Calculations on SrSWO$_6$ (space group #143) with rMS-RPBEl yield a computed energy gap of 3.30 eV.